| Crystal | System | Theory | Remark | X-ray absorption cross-section σ at O K-edge peak 1 of 4 [Mb] | O K-edge XAS peak cross-section (peak 2 of 4) [Mb] | σ_abs at the 3rd of 4 O K-edge peaks [Mb] | O K-edge NEXAFS peak height (absolute cross section, 4th of 4 peaks) [Mb] |
|---|---|---|---|---|---|---|---|
| InGaZnO4 in the amorphous state | O atom (neighbours Ga at 1.85 Å (which has 4 O), Zn at 1.91 Å (4 O), In at 2.16 Å (5 O); 1.68 Å from the defect) at an O vacancy (charge +2; the missing O was bonded to 1 In, 1 Ga and 2 Zn; nearest metals Zn at 1.9 Å, Ga at 2.0 Å, Zn at 2.4 Å, In at 2.5 Å and Ga at 3.2 Å), broadened by 1 eV, energy scale aligned to the experimental peak of ZnO | r2SCAN with half a core hole | not checked against measurements; a learned potential made the glass | 1.36 | 0.82 | 0.63 | 0.58 |